Within r2SCAN with HSE06 band edges, a magnesium substitutional on lithium in Li4UO5 [I4/m, no. 87] (in the growth that favours it most) is found to have a formation energy with the Fermi level at midgap of -0.47 eV. Within r2SCAN, the (001) surface of Y2Cu2O5 [Pnma] (ending in CuO2 over Y2CuO3, from the bulk band edges) is found to have an electron affinity of 4.0 eV. A self-trapped hole in Ge3O4 [P42/mbc] was studied in r2SCAN, where its trapping energy equals 0.28 eV, its level position above the VBM equals 1.38 eV and its structural distortion energy ΔE_dist equals 1.10 eV. Within r2SCAN, S on O's site next to a vacancy of O in α-quartz SiO2 [P3221] (remark: S_O–v_O(+2) has rearranged away from the named sites; S_O–v_O(+2) may not be converged) is found to have a metastable (+1/+2) double donor level above the valence band of 2.62 eV. Interstitial tantalum (Ta_i) diffusion in bulk 2H-WS2 (charge state 0, unpaired electrons: 5) was studied in HSE06 (remark: If the spin changes on the way, to 1 unpaired electrons, the barrier in r2SCAN could be as low as 1.19 eV; If the spin changes on the way, to 1 unpaired electrons, the barrier in HSE06 could be as low as 1.63 eV; If the spin changes on the way, to 3 unpaired electrons, the barrier in r2SCAN could be as low as 1.25 eV; If the spin changes on the way, to 3 unpaired electrons, the barrier in HSE06 could be as low as 1.65 eV), where its migration energy in the (0 0 1) plane equals 2.25 eV. An indium substitutional on tungsten in 2H-WSe2 was studied in DD-RSH-CAM (remark: further charges may be stable), where its acceptor ionization energy (−1/0) equals 0.67 eV and its (−1/0) acceptor level below the conduction band equals 0.85 eV. A (001)-oriented surface of Ba3In2O5Cl2 [I4/mmm, no. 139] (top layer Cl, then Ba, from the bulk band edges) was studied in r2SCAN, where its valence band maximum below the vacuum level equals 5.6 eV. A neutral Sc vacancy in Sc2Se2S [C2/m] (site 2d at 0 0.5 0.5, Sc-rich) was studied in r2SCAN, where its unrelaxed formation energy E_f equals 8.07 eV. Within r2SCAN+rVV10, a neutral Bi vacancy in BiInS [C2/m] (Bi-rich) is found to have a ΔEf of 1.5 eV. A (001)-oriented surface of MnCoP [Pnma, no. 62] (top layer Mn, then P) was studied in r2SCAN, where its Δz of surface Mn (positive away from the slab center) equals 0.02 angstrom. Within r2SCAN, the (001) surface of ZnMoO4 [P-1] (ending in 3 O over Zn, from the bulk band edges) is found to have a valence band maximum below the vacuum level of 8.0 eV. Within r2SCAN, a (101)-oriented surface of SmPdGa [Pnma, no. 62] (top layer Sm, then Pd, Sm and Ga) is found to have a surface energy per unit area of 1.1 J/m2. Within r2SCAN, a (-111)-oriented surface of HfTiO4 [P-1, no. 2] (top layer O, then O and O, from the bulk band edges) is found to have a valence band maximum below the vacuum level of 7.8 eV. Within r2SCAN, a neutral cobalt-site vacancy in Co5B16 [Pmma, no. 51] (site 4i at 0.15 0 0.43, Co-rich) is found to have a ΔEf of 1.9 eV. The (111) surface of B20 RuGe [P213] (ending in 3 Ru over 3 Ge, from the bulk band edges) was studied in HSE06, where its electron affinity equals 4.0 eV. A (11-1)-oriented surface of HfZr3O8 [P1, no. 1] (top layer half a layer of O, then 2 O and, on the other side, top layer half a layer of O, then O and O) was studied in r2SCAN, where its surface energy averaged over both terminations equals 1.34 J/m2 and its mean direction-averaged surface stress (tensile positive) equals 4.2 N/m. Within r2SCAN+rVV10 with HSE06 band edges, an oxygen substitutional on tellurium in InSiTe3 [P-31m, no. 162] is found to have an E_ZPL (hole capture, initial charge +1) of 0.52 eV, a reorganization energy for hole capture by the q = +1 defect of 0.63 eV, a mean phonon energy ħω for hole capture at q = +1 of 5 meV, a lower bound to the Huang-Rhys S factor for hole capture at a centre in charge state +1 of 136.8 and a classical barrier height Eb for nonradiative h⁺ capture at q = +1 of 0.00 eV. A nitrogen antisite on the oxygen site in Al3O3N [R-3m, no. 166] was studied in r2SCAN with HSE06 band edges, where its emission FWHM at 300 K for electron capture in charge state 0 equals 0.69 eV. Within HSE06, the (10-10) surface of BaZnMnF6 [P312] (ending in half a plane of BaF2 over Mn, from the bulk band edges) is found to have a valence band maximum below the vacuum level of 6.5 eV. Within HSE06, a native hydrogen interstitial in CaB5O8(OH)·H2O [P21/c, no. 14] is found to have a (−1/+1) transition level above the valence band of 4.25 eV and a (−1/+1) transition level below the conduction band of 3.08 eV. Within r2SCAN, a (110)-oriented surface of MgRuSn4 [I4/mcm, no. 140] (top layer Sn, then MgRu) is found to have a work function Φ of 4.1 eV. A neutral arsenic-site vacancy in ZnGeAs2 [P-4m2, no. 115] (As-rich) was studied in r2SCAN, where its ΔEf equals 2.0 eV. Within HSE06, the tantalum-vacancy pair (Ta_Hf–V_Zr) in HfZrO4 [Pc, no. 7] (an ordered alloy) (remark: Ta_Hf–v_Zr(+1) can rearrange into a lower defect; the host may rearrange around Ta_Hf–v_Zr(+1); the host may rearrange around Ta_Hf–v_Zr(0); Ta_Hf–v_Zr can rearrange into a lower defect) is found to have a (0/+1) donor level above the valence band of 1.33 eV and a donor ionization energy (0/+1) of 4.26 eV. Within r2SCAN, a dilute Si solute in TiVMn2 [P4/mmm] (remark: it replaces V; with a chemical potential of -0.41 eV for the replaced atom) is found to have a heat of solution with respect to the pure elemental solute of -1.12 eV. Within r2SCAN+rVV10 with HSE06 band edges, a magnesium substitutional on gallium in GaAlTe3 [Cc, no. 9] (in the growth that favours it most) is found to have a defect formation energy ΔHD,q (q = 0, EF = EV) of 1.01 eV and a defect formation energy ΔHD,q (q = -1, EF = EV) of 1.06 eV. Within r2SCAN with HSE06 band edges, a lanthanum substitutional on calcium in Ca2GeSiN4 [I-4, no. 82] (site 2a at 0 0 0, in equilibrium with the phases into which the crystal would decompose) (remark: further charges may be stable) is found to have a defect formation energy ΔHD,q (q = +1, EF = EV) of -1.75 eV, a defect formation energy ΔHD,q (q = -1, EF = EV) of 6.02 eV, a defect formation energy ΔHD,q (q = -2, EF = EV) of 10.59 eV and a defect formation energy ΔHD,q (q = -3, EF = EV) of 14.53 eV. A (100)-oriented surface of CaNiGe2 [Cmcm, no. 63] (top layer CaNiGe2, then CaNiGe2) was studied in r2SCAN, where its Δz of surface Ca (positive away from the slab center) equals -0.12 angstrom and its Δz of surface Ni (positive away from the slab center) equals -0.12 angstrom. A zirconium-site vacancy in NZP-type RbZr2(PO4)3 (in the growth that favours it most) was studied in r2SCAN with HSE06 band edges, where its formation energy with the Fermi level at midgap equals 5.13 eV. Within r2SCAN, a (010)-oriented surface of wurtzite-stannite Cu2ZnGeS4 [Pmn21, no. 31] (top layer Cu2S2, then ZnGeS2, from the bulk band edges) is found to have a valence band maximum below the vacuum level of 5.1 eV. A (0001)-oriented surface of HfTiN2 [R-3m, no. 166] (top layer half a layer of Ti, then N) was studied in r2SCAN, where its work function Φ equals 3.7 eV. Within r2SCAN+rVV10, a (11-20)-oriented surface of Mg4ZnSe5 [R3m, no. 160] (top layer Mg4ZnSe5, then Mg4ZnSe5, from the bulk band edges) is found to have an electron affinity of 3.7 eV. Within r2SCAN with HSE06 band edges, O vacancy in Cu2ScGaO4 [P-3m1] (site 2d at 1/3 2/3 0.42) (remark: further charges may be stable) is found to have an emission FWHM at 300 K for electron capture in charge state +1 of 0.43 eV.